Ba3Ti4O9 (space group No. 5) was studied in r²SCAN+U, where its modulus of elasticity in shear equals 61 GPa and its Young's modulus equals 158 GPa.

SrAg2MnV2O8 (space group No. 15) was studied in r²SCAN+U, where its modulus of elasticity in shear equals 22 GPa and its Young's modulus equals 58 GPa.

Cu2MgSe2 (space group P-3m1) was studied in DFT-r2SCAN, where its modulus of elasticity in shear equals 34.1 GPa and its Young's modulus equals 89 GPa.

Within r²SCAN+rVV10, La4BiTe3 (space group No. 139) is found to have a modulus of elasticity in shear of 28 GPa and a Young's modulus of 73 GPa.